{"formula": "monoclinic O2Zr", "case": "yttrium substituting for zirconium neighboring yttrium substituting for zirconium, charge -1, spin 1/2, about C1 symmetry, nucleus: Y with 7 O at 2.18 to 2.32 Å, part of the defect, 2.27 Å from the atom with the most spin", "xc": "r2SCAN on HSE06 geometries", "remark": "this charge is never the stable one", "Voronoi spin population of the atom [electrons]": -0.006}
{"formula": "α-quartz SiO2(10-10) slab with vicinal silanols at 7.6 per nm²", "case": "band of the bend of OH bonded to Si (6 modes per cell) at the reacting site before the step O-H* + HfCl4 → O-HfCl3* + HCl, 1.3 nm² supercell", "xc": "DFT (PBEsol)", "remark": "not checked against measurements; rough, from few k-points", "IR intensity per cell summed over both in-plane directions [km/mol]": 550}
{"formula": "N2H4* dissociation to 2 NH2* on Ru(10-15) with 1.8 ethylcyclopentadienyl (EtCp) per nm²", "case": "1.69 nm² surface supercell", "xc": "RPBE//rev-vdW-DF2", "remark": "not checked against measurements", "reaction energy for separately adsorbed reactants and products [eV]": -2.67}
{"formula": "EtCp overlayer on the (100) face of iridium", "case": "1.19 nm² surface supercell", "xc": "r2SCAN+rVV10//rev-vdW-DF2", "remark": "not checked against measurements", "ΔEf per adsorbate at 0.8 nm^-2 vs. CH4(g) and H2(g), mean [eV]": 4.40, "ΔEf per adsorbate at 1.7 nm^-2 vs. CH4(g) and H2(g), mean [eV]": 4.47, "ΔEf per adsorbate at 2.5 nm^-2 vs. CH4(g) and H2(g), mean [eV]": 4.65, "ΔEf per adsorbate at 3.4 nm^-2 vs. CH4(g) and H2(g), mean [eV]": 5.00}
{"formula": "amorphous indium gallium zinc oxide with an atomic ratio of In:Ga:Zn = 3:2:1", "case": "O atom (of a hydroxyl; neighbours Ga at 1.93 Å (which has 4 O), In at 2.33 Å (6 O), In at 2.60 Å (6 O); H at 0.973 Å; 0.97 Å from the defect) at interstitial H (charge +1; as a hydroxyl; nearest metals Ga at 2.4 Å, Zn at 2.7 Å, In at 2.7 Å, Ga at 2.8 Å and In at 3.2 Å)", "xc": "LAK on r2SCAN geometries", "remark": "such values missed their lab check; a learned potential made the glass", "¹⁷O quadrupolar coupling constant C_Q [MHz]": -6.16, "η (EFG)": 0.70}
{"formula": "CuAu-I ordered InGaAs2", "sg": "P-4m2", "case": "Ag on Ga's site, In and Ga in alternate (001) planes (the real alloy is mostly random), charge 0, atom: Ag with 4 As at 2.55 to 2.56 Å, part of the defect", "xc": "r2SCAN meta-GGA", "remark": "the ground state's spin is unsure", "ground-state q_Bader(Ag) [e]": 0.11}
{"formula": "amorphous InGaZnO4 (cooled at 3 K/ps)", "case": "O atom (bonded to 1 In, 1 Ga and 1 Zn; to 2 In and 1 Ga without the defect; 1.65 Å from the defect) at an O vacancy (charge +2; the missing O was bonded to 2 In and 2 Zn; nearest metals Zn at 2.1 Å, In at 2.2 Å, In at 2.3 Å, Zn at 2.5 Å and Ga at 2.7 Å)", "xc": "HSE06 on r2SCAN geometries", "remark": "such values missed their lab check; a learned potential made the glass; includes a lasting rearrangement of the glass", "¹⁷O quadrupolar coupling constant C_Q [MHz]": 5.92}
{"formula": "Al2AsSb", "sg": "No. 115", "case": "tungsten at an interstitial site, ordered alloy", "xc": "HSE06 hybrid DFT", "nearest-neighbour distance dNN of W (neighbour: Al), charge +2 [Å]": 2.71, "nearest-neighbour distance dNN of W (neighbour: Al), charge +1 [Å]": 2.65, "nearest-neighbour distance dNN of W (neighbour: Al), charge 0 [Å]": 2.64}
{"formula": "Al3Sc", "sg": "No. 221", "case": "L1₂ structure, superimposed hydrostatic tension of 2 GPa, (111)[11-2] shear, other stresses relaxed, stress and strain relative to the dilated cell", "xc": "r2SCAN meta-GGA", "strain enthalpy ΔH at shear strain γ = 17.5% [meV per atom]": 86.4, "strain enthalpy ΔH at shear strain γ = 21% [meV per atom]": 111.6, "strain enthalpy ΔH at shear strain γ = 22.8% [meV per atom]": 124.2, "strain enthalpy ΔH at shear strain γ = 24.5% [meV per atom]": 136.6}
{"formula": "a 4-layer stack of GaSe in AbbA BccB CaaC BccB stacking", "case": "sites lettered from the bottom, anions in capitals", "xc": "rev-vdW-DF2", "remark": "not checked against measurements", "lattice constant (fixed at the monolayer value) [Å]": 3.783, "potential step (top vacuum minus bottom vacuum) [mV]": -23.7, "perpendicular 2D polarization P⊥ (positive from bottom to top) [pC/m]": -0.210}
{"formula": "the gas-phase dissociative electron attachment e⁻ + TaCl4(Me-amd) → TaCl4⁻ + Me-amd", "case": "Me-amd: N,N'-dimethylacetamidinato", "xc": "r2SCAN-D4//ωB97X-D3(BJ)", "remark": "not checked against measurements; a ground state's spin is unsure", "thermochemical onset at 0 K [eV]": 2.24}
{"formula": "nitrogen-containing SiO2 on the (001) surface of silicon", "case": "added Cl atom (bonded to 1 Si at 2.00 Å; 5.1 Å into the amorphous SiO2 from the interface) at a Si dangling bond (backed by three O) with added Cl (charge 0; 5.7 Å into the amorphous SiO2 from the interface) in a stack", "xc": "HSE06 ΔSCF", "remark": "atoms' shifts narrowly missed their lab check; one small model of the interface", "Cl 2p3/2 BE (vs. Si VBM, calibrated to one measured peak) [eV]": 199.46}
{"formula": "HfZrO4", "sg": "Pc", "case": "La on Zr's site next to interstitial H, polar orthorhombic phase, Hf and Zr in alternate (001) planes, charge -1, spin 1/2, about C1 symmetry, nucleus: Zr with 7 O at 2.08 to 2.21 Å, 3.29 Å from the atom with the most spin", "xc": "HSE06 hybrid DFT", "remark": "this charge is never the stable one", "Voronoi spin population of the atom [electrons]": 0.113, "s-projected spin magnetization within the atom's PAW sphere [electrons]": 0.008, "Nd↑ − Nd↓ in the atom's PAW sphere [electrons]": 0.081, "f-projected spin magnetization within the atom's PAW sphere [electrons]": 0.001}
{"formula": "TaN", "sg": "P-6m2", "case": "Sb migration by the vacancy mechanism, on Ta's site, paired with a vacancy of Ta", "xc": "r2SCAN meta-GGA", "remark": "not checked against measurements; activation energies built on it missed their lab check", "Em in the (001) plane [eV]": 3.88, "upper limit on the migration energy for diffusion in all three dimensions [eV]": 4.31, "maximum saddle-point energy of the dopant-moving jumps, with the lowest dopant–vacancy pair as zero [eV]": 1.70}
{"formula": "vacant Ge site near the boundary between GeO2 and a Ge(001) substrate", "case": "7.9 Å on the Ge side of interface 1, site bonded to 4 Ge atoms", "xc": "HSE06 hybrid DFT", "remark": "one site in one model; a nearby site is lower; a lower state of another sort isn't counted; not converged with the cell's size; this method missed its lab check", "effective Hubbard correlation energy U of the defect at charge -3 [eV]": 0.25}
{"formula": "Si2CN4", "sg": "Aea2", "case": "Er on C's site", "xc": "G₀W₀@r2SCAN + r2SCAN relaxation energies", "remark": "a charge may not be stable; the host's gap may be too narrow; not converged with the cell's size; not checked against measurements; 4f levels left out", "(2+/+) defect level above the top of the valence band [eV]": 2.31, "(+/0) defect level above the top of the valence band [eV]": 2.56}